Calculated properties

crystal; symmetry; theory; remark; Fe2P2O7–Zn2P2O7 mixing energy (C2/m endmembers as reference) [meV per atom]
ZnFeP2O7; P1; PBEsol; doubtful: the cell and its end members may not have kept one structure; 4.932